## a-Al0.68Mg0.23Si0.09O1.43
r2SCAN with HSE06's shift results
remark: a learned potential made the glass
calculated Tauc gap energy ET: 5.405 eV
RI at 633 nm: 1.658

## a-Hf0.43Zr0.39Ta0.18O2.09
r2SCAN with HSE06's shift results
remark: a learned potential made the glass
calculated Tauc gap energy ET: 4.995 eV
RI at 633 nm: 2.141

## a-SiSrOxNy (Si:Sr = 71:29, O:N = 41:59)
r2SCAN with HSE06's shift results
remark: a learned potential made the glass
calculated Tauc gap energy ET: 4.463 eV
RI at 633 nm: 1.856

## a-SiYBOxNy (Si:Y:B = 52:40:8, O:N = 49:51)
r2SCAN with HSE06's shift results
remark: a learned potential made the glass
calculated Tauc gap energy ET: 4.272 eV
RI at 633 nm: 1.990

## a-Hf0.61La0.39O1.805
r2SCAN with HSE06's shift results
remark: a learned potential made the glass
calculated Tauc gap energy ET: 5.469 eV
RI at 633 nm: 2.073

## a-SiBCaOxNy (Si:B:Ca = 62:28:10, O:N = 42:58)
r2SCAN with HSE06's shift results
remark: a learned potential made the glass
calculated Tauc gap energy ET: 4.749 eV
RI at 633 nm: 1.785

## amorphous Sn67Al33 oxide
r2SCAN with HSE06's shift results
remark: a learned potential made the glass
calculated Tauc gap energy ET: 2.761 eV
RI at 633 nm: 1.974

## a-Al0.61Si0.21Ti0.18O1.695
r2SCAN with HSE06's shift results
remark: a learned potential made the glass
calculated Tauc gap energy ET: 4.381 eV
RI at 633 nm: 1.751

## amorphous Si67Ge26Al7 oxide
r2SCAN with HSE06's shift results
remark: a learned potential made the glass
calculated Tauc gap energy ET: 6.075 eV
RI at 633 nm: 1.515

## a-Ti0.38Si0.34Ge0.28O2
r2SCAN with HSE06's shift results
remark: a learned potential made the glass
calculated Tauc gap energy ET: 4.767 eV
RI at 633 nm: 1.790

## a-Si0.38Ba0.28Pb0.22Te0.12O1.5
r2SCAN with HSE06's shift results
remark: a learned potential made the glass
calculated Tauc gap energy ET: 3.743 eV
RI at 633 nm: 1.847

## a-La0.54Ta0.46O1.96
r2SCAN with HSE06's shift results
remark: a learned potential made the glass
calculated Tauc gap energy ET: 5.074 eV
RI at 633 nm: 2.072

## amorphous Sb33As17Se50
r2SCAN with HSE06's shift results
remark: a learned potential made the glass; this method failed a lab check: Tauc gap, between like materials
calculated Tauc gap energy ET: 1.196 eV

## a-Ge0.25Sb0.42Te0.33
r2SCAN with HSE06's shift results
remark: a learned potential made the glass; this method failed a lab check: Tauc gap, between like materials
calculated Tauc gap energy ET: 0.323 eV

## amorphous Si54B27Zn14Ca5 oxide
r2SCAN with HSE06's shift results
remark: a learned potential made the glass
calculated Tauc gap energy ET: 5.897 eV
RI at 633 nm: 1.509

## a-Y0.7Zr0.16Hf0.14O1.65
r2SCAN with HSE06's shift results
remark: a learned potential made the glass
calculated Tauc gap energy ET: 5.330 eV
RI at 633 nm: 2.054